Calculated properties

formula & space group & system & method & remark & segregation energy to the dislocation with E$_F$ at VBM + 0.19 eV, sign chosen so that positive means attraction [eV] & segregation energy to the dislocation with E$_F$ at VBM + 0.8 eV, sign chosen so that positive means attraction [eV] \\
\hline
Si & #227 & substitutional Fe on the Si site at the interstitial-type Frank partial dislocation, Burgers vector 1/3⟨111⟩, line along ⟨110⟩, fault plane (111), core structure: 5/7 ring, with every atom fourfold, one defect per 15.4 Å of line & HSE06 on r2SCAN geometries & the same calculation in r2SCAN missed its lab check & 1.62 & 1.22 \\